First-principles data

According to r2SCAN meta-GGA, nickel substituting for silicon at the Σ5 (210)[001] symmetric tilt grain boundary in fluorite NiSi2 (energetically preferred site, antisite coverage of one per 1.30 nm²) has a shortest Ni-Si distance from the antisite atom of 2.34 Å, a shortest Ni-Ni distance from the antisite atom of 2.47 Å, a Bader charge of the Ni antisite atom of -0.24 e and a Voronoi volume of the Ni antisite atom of 13.3 Å³.